Calculated properties

With r2SCAN+rVV10 and HSE06, we obtain for C13H9MnNO5 (Imma) (remark: has imaginary modes) a highest polar LO phonon frequency of 3267 1/cm. Calculations on LaCO (C2/m) with r²SCAN yield a highest polar LO phonon frequency of 526 1/cm. Calculations on CuAu-ordered copper indium ditelluride (P-4m2) with r2SCAN and r2SCAN+rVV10 yield a highest polar LO phonon frequency of 192 1/cm. Calculations on melilite-type Er2Be2GeO7 with r²SCAN yield a highest polar LO phonon frequency of 1030 1/cm. With r²SCAN, we obtain for MgZnS2 (P-4m2) a highest polar LO phonon frequency of 423 1/cm. Calculations on holmium orthochromite (HoCrO3) (Pnma) with r2SCAN+U and HSE06 yield a highest polar LO phonon frequency of 730 1/cm. With r2SCAN and r2SCAN+rVV10, we obtain for AlSiTe3 (P-31m) a highest polar LO phonon frequency of 375 1/cm. Calculations on As2Te2S (R-3m) with r2SCAN and r2SCAN+rVV10 yield a highest polar LO phonon frequency of 256 1/cm. With r²SCAN, we obtain for CdVO3Cl (Pnma) a highest polar LO phonon frequency of 1055 1/cm. Calculations on YBi(PO4)2 (I-4m2) with r²SCAN yield a highest polar LO phonon frequency of 1167 1/cm. Calculations on Mg2FeF6 (P42/mnm) with r2SCAN+U and HSE06 yield a highest polar LO phonon frequency of 600 1/cm. With r2SCAN+U and HSE06, we obtain for YVF6 (Fm-3m) (remark: has imaginary modes) a highest polar LO phonon frequency of 655 1/cm.